Calculated properties

In7HgP4As4 (P1) (far pair) was studied in hybrid DFT (HSE06), where its computed largest Eg near the Fermi energy equals 0.557 eV and its computed energy gap between occupied and unoccupied states equals 0.000 eV.
Sc3GeS2 (Immm) was studied in DFT-PBEsol, where its frequency of the lowest Γ-point optical mode (negative values denote imaginary frequencies) equals 125.2 cm-1.
Within DFT-PBEsol, a neutral Al vacancy in TiCu3Al2 (P63/mmc) (48-atom cell) is found to have a near-Fermi-level density of states (DOS, window half-width ≈ 0.4 eV) of 0.507 states/eV per atom.
The neutral Vac(Cu) defect in La2Pd2Cu (Immm) (40-atom supercell, referenced to the pure elements) was studied in r²SCAN+SOC (remark: doubtful: it includes the strain energy of another functional's geometry), where its ΔEf equals 0.94 eV.
Within PET-MAD-S 1.6 (machine-learned potential), Ge8SnSi (Cm) is found to have an atomic volume of 23.8 Å3/atom.
Within DFT (LDA), Ti3Mn3Cr2 (R-3m) (remark: doubtful: it includes the strain energy of another functional's geometry) is found to have an E_f of -0.18 eV/atom.
The Bi(Cd) defect in Cd2GeAs4 (Pnma) (substitution level 1/8) was studied in DFT (r2SCAN), where its lattice parameter a equals 7.276 Å, its lattice constant b equals 7.480 Å, its lattice constant c equals 13.02 Å, its ⟨d⟩ from the doped site to its 4 NNs equals 2.901 Å and its relative change in mean atomic volume equals 2.038 %.
Within DFT-PBEsol, a (110)-oriented TiWN surface (I4_1md) (7.4 Å thick layer) is found to have an electron work function of 3.66 eV.
cobalt tellurite (Pnma) was studied in N12 (remark: not the ground state), where its magnetic moment equals 0.60 μ_B/atom.
Within LAK, the Zr(Sc) defect in B2 ScRu (substitution level 1/16) (remark: doubtful: it includes the strain energy of another functional's geometry) is found to have a substitution energy E_sub of -0.65 eV.
Within MACE-MPA-0 (machine-learned potential), Ba2Sn3O8 (C2/m) is found to have an E_f of -2.23 eV/atom.
Within DFT-PBEsol, the Ta(Re) defect in a sheet of ZrReS4 (substitution level 1/6) is found to have an ionization potential (IP) of 5.71 eV.
a (010)-oriented RbSr2TaO5 surface (Immm) (6.2 Å thick layer) was studied in SevenNet-0 (machine-learned potential), where its surface energy σ equals 0.79 J/m^2.
hafnium pentatelluride (Cm) was studied in rVV10, where its frequency of the lowest Γ-point optical mode (negative values denote imaginary frequencies) equals 28.36 cm-1.
Within hybrid DFT (HSE06), a (001)-oriented SrSnF6 surface (Fm-3m) (8.7 Å thick layer) is found to have a computed VBM–CBM gap of 7.70 eV.
The Br(Se) defect in KLi2SbSe4 (I-42m) (substitution level 1/16) was studied in DD-RSH-CAM (remark: doubtful), where its computed largest Eg near the Fermi energy equals 1.333 eV.